Simulation summary

[r²SCAN] Ca2 In2 O5 [Pnma]: wavenumber of the most intense infrared band = 307 cm⁻¹, band strength A of the most intense IR absorption = 1142 km/mol, IR intensity summed over all modes = 5832 km/mol, highest polar longitudinal optical phonon frequency = 646 cm⁻¹
[r2SCAN+rVV10 and r2SCAN] MgCdZn2Se4 [I-42m]: wavenumber of the most intense infrared band = 285 cm⁻¹, band strength A of the most intense IR absorption = 385 km/mol, IR intensity summed over all modes = 1575 km/mol, highest polar longitudinal optical phonon frequency = 329 cm⁻¹
[r²SCAN] Mg1 O6 Ti2 Zn1 [R3]: wavenumber of the most intense infrared band = 534 cm⁻¹, band strength A of the most intense IR absorption = 2755 km/mol, IR intensity summed over all modes = 11675 km/mol, highest polar longitudinal optical phonon frequency = 791 cm⁻¹
[r2SCAN+U and HSE06] SrMgCr(PO4)2 [P-1]: wavenumber of the most intense infrared band = 1000 cm⁻¹, band strength A of the most intense IR absorption = 921 km/mol, IR intensity summed over all modes = 8228 km/mol, highest polar longitudinal optical phonon frequency = 1175 cm⁻¹